1. Ba2Sr2BeO5 (C2/m, monoclinic): r2SCAN computed direct band gap 3.23 eV
2. CdMn3Ti2O8 (Imm2, orthorhombic): HSE06 computed direct band gap 2.14 eV, density 4.97 g cm⁻³, formation energy with respect to competing phases 35 meV per atom
3. YZrAsS5 (Pna2_1, orthorhombic): r2SCAN+rVV10 computed direct band gap 1.81 eV
4. Sc3MoN4 (C2, monoclinic): HSE06 computed direct band gap 1.02 eV
5. BC8N (Cc, monoclinic): HSE06 computed direct band gap 0.53 eV
6. Zn6Mn2As2Te5 (I-4m2, tetragonal): HSE06 computed direct band gap 1.38 eV, computed energy gap including spin-orbit interaction 1.30 eV
7. Y2MoN4 (Pnma, orthorhombic): r2SCAN computed direct band gap 2.40 eV
8. MgAl2SiN4 (Pmn21): HSE06 computed direct band gap 5.82 eV